Computed values

r²SCAN+rVV10 gives RbSbBr4 in Pnna a ρ of 4.03 g/cm³ and an E_coh per atom of 2.71 eV/atom.

optB86b-vdW predicts that Ta2TcSbS6 in Amm2 has a ρ of 6.66 g/cm³, an energy relative to competing phases of 27 meV/atom and a N(EF) of 0.32 per eV per atom.